## OH-terminated amorphous SiO2 (4.1 OH nm⁻²), Cl atom (in Cl2HSi; bonded to Si; one of 2 alike) of the adsorbed product of the step O-H* + SiHCl3 → O-SiHCl2* + HCl, coverage 0.69 × 10¹⁴ cm⁻²
r2SCAN on r2SCAN+rVV10 geometries results
remark: one small patch, and a learned potential made the glass; the surface is metastable, as it has a lower form; the product may have lower forms
ground-state QTAIM charge of Cl: -0.74 e
final-state Bader charge of Cl, including the core-hole charge: 0.05 e
increase in the adsorbate's Bader electron population with the core hole (an overestimate of the charge transfer): 0.10
initial-state Cl 2p3/2 CLS range over like atoms (max − min): 0.21 eV

## F-terminated amorphous Al2O3 (7.2 F nm⁻²), Cl atom (bonded to Si) of intact adsorbed SiH2Cl2, coverage 0.90 × 10¹⁴ cm⁻²
r2SCAN on r2SCAN+rVV10 geometries results
remark: one small patch, and a learned potential made the glass; the surface is metastable, as it has a lower form
ground-state QTAIM charge of Cl: -0.74 e
final-state Bader charge of Cl, including the core-hole charge: 0.05 e
increase in the adsorbate's Bader electron population with the core hole (an overestimate of the charge transfer): 0.07

## hydrogen-passivated Si(111) surface with one H per outermost Si atom, Cl atom (in Cl2HMoO2; bonded to Mo; one of 2 alike) of reacted MoO2Cl2 (split into Cl2MoO (on H and Si) and O (on Si)), coverage 0.87 × 10¹⁴ cm⁻²
r2SCAN on r2SCAN+rVV10 geometries results
remark: other products may be lower
ground-state QTAIM charge of Cl: -0.57 e
final-state Bader charge of Cl, including the core-hole charge: 0.06 e
increase in the adsorbate's Bader electron population with the core hole (an overestimate of the charge transfer): 0.31
initial-state Cl 2p3/2 CLS range over like atoms (max − min): 0.13 eV